Crystal	Space group	Case	Method	Remark	Result
Al4GaN2P3	I-4m2	-1.6% biaxial strain in the (001) plane	DFT-r2SCAN	-	strain normal to the (001) plane 1.879 %
Sc3CdGa2	P4/mmm	-	DFT-HSE06	-	lowest optical phonon at the zone centre (negative if imaginary) 92.87 cm⁻¹
LiNbO3-type TiMgO3	R3c	-	DFT-r2SCAN	-	hole mass (harmonic mean over directions) 1.980 m_e
Zn2Ni2NbTi	P-3m1	at 20 GPa	DFT (LDA)	doubtful	density of states within about 0.2 eV of the Fermi level 0.376 states/eV per atom